## V/TaC(100) (single adatom, bare surface)
r2SCAN+rVV10 results
distance to the nearest C atom (at its lowest site): 1.93 Å
height above the clean surface's outermost atom (at its lowest site): 1.86 Å
Bader charge (at its lowest site): 0.46 e
magnitude of its Hirshfeld spin moment (at its lowest site): 2.84 μB

## isolated Pt adatom on graphene under 3% biaxial tensile strain
r2SCAN+rVV10 results
distance to the nearest C atom (at the easiest hop's saddle): 2.01 Å
height above the clean surface's outermost atom (at the easiest hop's saddle): 2.05 Å
Bader charge (at the easiest hop's saddle): 0.07 e
magnitude of its Hirshfeld spin moment (at the easiest hop's saddle): 0.00 μB